Calculated properties

Formula & System & Theory & Remark & Result \\
\hline
decomposition of adsorbed CH$_3$C to adsorbed CH$_3$ and adsorbed atomic carbon on Co/Si-terminated CoSi$_2$(110) & - & optB88-vdW//rev-vdW-DF2 & the same calculation in rev-vdW-DF2 missed its lab check & forward barrier E$_a$,fwd, referenced to the adsorbed reactant 1.98 eV \\
reaction Al(N(CH3)2)2(iPr-amd)* → Al(N(CH3)2)(iPr-amd)* + N(CH3)2* on Al/Cu-terminated θ-CuAl2(101) & iPr-amd: N,N'-diisopropylacetamidinate & rev-vdW-DF2 & this method missed its lab check & forward barrier E$_a$,fwd, referenced to the adsorbed reactant 0.21 eV; saddle-point energy with respect to the gaseous reactant -1.77 eV \\